Simulation summary

Within DFT-r2SCAN, O24 Ru4 Sr11 [I4₁/a, no. 88] is found to have a spacing between the uppermost valence band and the next one of like spin of 0.00 eV.
Within r2SCAN+U+rVV10, Br8 Cs1 Fe2 Sr1 [P1̄, no. 2] is found to have a spacing between the uppermost valence band and the next one of like spin of 0.72 eV.
Ba3 F8 [Cm, no. 8] was studied in DFT-r2SCAN, where its spacing between the uppermost valence band and the next one of like spin equals 0.02 eV and its energy distance to the opposite-spin VBM equals 0.06 eV.
Ag2MnGeS4 [I-42m] was studied in DFT-r2SCAN, where its spacing between the uppermost valence band and the next one of like spin equals 0.00 eV.
Within r2SCAN+rVV10, Se6 Sn2 Tl3 U1 [C2/m, no. 12] is found to have a spacing between the uppermost valence band and the next one of like spin of 0.00 eV.
Ag1 Gd1 Sr1 Te3 [Cmcm, no. 63] was studied in r2SCAN+rVV10, where its spacing between the uppermost valence band and the next one of like spin equals 0.00 eV.
Nd2 Pa1 Rb2 Se6 [C2/m, no. 12] was studied in r2SCAN+rVV10, where its spacing between the uppermost valence band and the next one of like spin equals 1.78 eV and its energy distance to the opposite-spin VBM equals 1.78 eV.
Ac1 Br1 N2 Pu1 [P2₁/m, no. 11] was studied in DFT-r2SCAN, where its spacing between the uppermost valence band and the next one of like spin equals 0.00 eV.
Mg2MnWO6 [P21/c] was studied in r2SCAN+U, where its spacing between the uppermost valence band and the next one of like spin equals 0.00 eV.
Within DFT-r2SCAN, Gd2ReO5 [P4/n] is found to have a spacing between the uppermost valence band and the next one of like spin of 0.00 eV.
Within r2SCAN+rVV10, I1 Se1 V1 [I4̄m2, no. 119] is found to have a spacing between the uppermost valence band and the next one of like spin of 0.00 eV.
Within DFT-r2SCAN, Na2 O8 Pb1 Ru3 [R3m, no. 160] is found to have a spacing between the uppermost valence band and the next one of like spin of 0.49 eV.
Ba2 O6 Rb3 U1 [C2/m, no. 12] was studied in r2SCAN+U, where its spacing between the uppermost valence band and the next one of like spin equals 1.34 eV and its energy distance to the opposite-spin VBM equals 1.34 eV.
Within DFT-r2SCAN, Co3 S2 Se2 V1 [Cmm2, no. 35] is found to have a spacing between the uppermost valence band and the next one of like spin of 0.01 eV.
Rb2 Te3 U1 [C2/m, no. 12] was studied in r2SCAN+rVV10, where its spacing between the uppermost valence band and the next one of like spin equals 0.00 eV.
Within r2SCAN+U+rVV10, TlBiVBr6 [P-31c] is found to have a spacing between the uppermost valence band and the next one of like spin of 0.00 eV.